| compound | symmetry | observed | functional | formation energy from the elements [eV/atom] |
|---|---|---|---|---|
| LiSrP | P-6m2 | - | r2SCANh | -1.1 |
| LiBa(BF4)F2 | P21 | - | DFT (PBE) | -3.2 |
| CaAuSn | Imm2 | - | r2SCAN meta-GGA | -0.8 |
| Pt3Au | I4/mmm | - | r2SCAN meta-GGA | 0.1 |
| Sr2UF8 | #139 | - | r2SCAN+U | -4.1 |
| CsWO2N | #57 | - | r2SCAN meta-GGA | -1.8 |
| Ag2NiO2 | #162 | - | r2SCAN meta-GGA | -0.6 |
| TlLaTe2 | #123 | - | r2SCAN+rVV10 | -1.2 |
| NaMgFeF6 | #51 | - | r2SCAN+U | -3.1 |
| NaCoAs | #129 | - | DFT (PBE) | -0.3 |
| body-centered cubic W | - | - | r2SCAN meta-GGA | 0.0 |
| CsBiS2 | #194 | - | r2SCAN+rVV10 | -0.9 |
| SrRh6As4 | #187 | - | r2SCAN meta-GGA | -0.7 |
| LiPt2Al | I4/mmm | - | r2SCAN meta-GGA | -1.0 |
| CuFe2O4 | #160 | CuFe2O4 (phase not stated): formation enthalpy -230.69 kcal/mol (single crystal, 298 K) | r2SCAN meta-GGA | -1.3 |
| Cs2HfTe6 | #155 | - | r2SCAN+rVV10 | -0.7 |